compound  symmetry  method  remark  result
AlScIn₂O₆  R3̄, no. 148  PET-OMat-S (machine-learned potential)  -  elastic modulus C44 67.49 GPa; Voigt-Reuss-Hill Poisson ratio ν_VRH 0.262; speed of sound (longitudinal, polycrystalline) 6.649 km s⁻¹; transverse wave speed c_T in a polycrystalline solid 3.777 km s⁻¹; θ_D^el 552.8 K
Na3SH  Pm-3m  PBEsol  -  elastic modulus C44 21.43 GPa; Voigt-Reuss-Hill Poisson ratio ν_VRH 0.193; speed of sound (longitudinal, polycrystalline) 5.555 km s⁻¹; transverse wave speed c_T in a polycrystalline solid 3.427 km s⁻¹; θ_D^el 439.6 K
AuAsO₄  I4̄, no. 82  MACE-MPA-0 (machine-learned potential)  -  elastic modulus C44 22.24 GPa; Voigt-Reuss-Hill Poisson ratio ν_VRH 0.193; speed of sound (longitudinal, polycrystalline) 3.423 km s⁻¹; transverse wave speed c_T in a polycrystalline solid 2.113 km s⁻¹; θ_D^el 283.0 K
HgCs₂GeSe₄  I4̄2m, no. 121  PET-OMAD-S (machine-learned potential)  -  elastic modulus C44 6.47 GPa; frequency of the highest optical mode at Γ in the computed cell 258.4 cm⁻¹; Voigt-Reuss-Hill Poisson ratio ν_VRH 0.299; speed of sound (longitudinal, polycrystalline) 2.376 km s⁻¹; transverse wave speed c_T in a polycrystalline solid 1.272 km s⁻¹; θ_D^el 134.1 K
TaSi₄C₅  P3m1, no. 156  PET-OMat-S (machine-learned potential)  doubtful: the cell is unstable against strain in DFT  elastic modulus C44 83.98 GPa; Voigt-Reuss-Hill Poisson ratio ν_VRH 0.240; speed of sound (longitudinal, polycrystalline) 8.416 km s⁻¹; transverse wave speed c_T in a polycrystalline solid 4.920 km s⁻¹; θ_D^el 725.0 K
VLi₃Te₄  P4̄3m, no. 215  rev-vdW-DF2  -  elastic modulus C44 1.37 GPa; Voigt-Reuss-Hill Poisson ratio ν_VRH 0.344
TaPd2Ga  P4/mmm  MACE-MPA-0 (machine-learned potential)  -  elastic modulus C44 81.40 GPa; Voigt-Reuss-Hill Poisson ratio ν_VRH 0.344; speed of sound (longitudinal, polycrystalline) 4.468 km s⁻¹; transverse wave speed c_T in a polycrystalline solid 2.182 km s⁻¹; θ_D^el 292.0 K
GaRbSbH  P3m1, no. 156  SevenNet-l3i5+D3(BJ) (machine-learned potential)  -  elastic modulus C44 15.32 GPa; Voigt-Reuss-Hill Poisson ratio ν_VRH 0.302; speed of sound (longitudinal, polycrystalline) 3.096 km s⁻¹; transverse wave speed c_T in a polycrystalline solid 1.649 km s⁻¹; θ_D^el 185.4 K
TlRu₂Sc₃  P4/mmm, no. 123  PET-OMAD-S (machine-learned potential)  -  elastic modulus C44 52.34 GPa; Voigt-Reuss-Hill Poisson ratio ν_VRH 0.291; speed of sound (longitudinal, polycrystalline) 4.515 km s⁻¹; transverse wave speed c_T in a polycrystalline solid 2.453 km s⁻¹; θ_D^el 311.0 K
Hg5SSe3Te  R3m  PET-MAD-S 1.6 (machine-learned potential)  -  elastic modulus C44 11.06 GPa; Voigt-Reuss-Hill Poisson ratio ν_VRH 0.368; speed of sound (longitudinal, polycrystalline) 2.847 km s⁻¹; transverse wave speed c_T in a polycrystalline solid 1.303 km s⁻¹; θ_D^el 140.5 K
NiMnFe  I4mm, no. 107  MACE-MPA-0 (machine-learned potential)  -  elastic modulus C44 117.0 GPa; Voigt-Reuss-Hill Poisson ratio ν_VRH 0.227; speed of sound (longitudinal, polycrystalline) 5.083 km s⁻¹; transverse wave speed c_T in a polycrystalline solid 3.021 km s⁻¹; θ_D^el 442.4 K
Lu2O2S  P63/mmc  PET-OMat-S+D3(BJ) (machine-learned potential)  -  elastic modulus C44 82.08 GPa; Voigt-Reuss-Hill Poisson ratio ν_VRH 0.276; speed of sound (longitudinal, polycrystalline) 5.076 km s⁻¹; transverse wave speed c_T in a polycrystalline solid 2.824 km s⁻¹; θ_D^el 379.2 K
AgCuSr  P6̄m2, no. 187  PET-OMat-S (machine-learned potential)  -  elastic modulus C44 21.84 GPa; Voigt-Reuss-Hill Poisson ratio ν_VRH 0.311; speed of sound (longitudinal, polycrystalline) 3.327 km s⁻¹; transverse wave speed c_T in a polycrystalline solid 1.743 km s⁻¹; θ_D^el 199.2 K
Cu₄Cd₄S₇Se  P3m1, no. 156  PET-OMAD-S (machine-learned potential)  -  elastic modulus C44 10.62 GPa; Voigt-Reuss-Hill Poisson ratio ν_VRH 0.404; speed of sound (longitudinal, polycrystalline) 4.154 km s⁻¹; transverse wave speed c_T in a polycrystalline solid 1.668 km s⁻¹; θ_D^el 204.6 K
MoWTa₂  F4̄3m, no. 216  PBEsol  -  elastic modulus C44 69.65 GPa; Voigt-Reuss-Hill Poisson ratio ν_VRH 0.356; speed of sound (longitudinal, polycrystalline) 4.739 km s⁻¹; transverse wave speed c_T in a polycrystalline solid 2.241 km s⁻¹; θ_D^el 295.4 K
In₂Cu₂ZrY  P6̄m2, no. 187  PET-MAD-S 1.6 (machine-learned potential)  -  elastic modulus C44 56.17 GPa; Voigt-Reuss-Hill Poisson ratio ν_VRH 0.280; speed of sound (longitudinal, polycrystalline) 4.478 km s⁻¹; transverse wave speed c_T in a polycrystalline solid 2.474 km s⁻¹; θ_D^el 301.0 K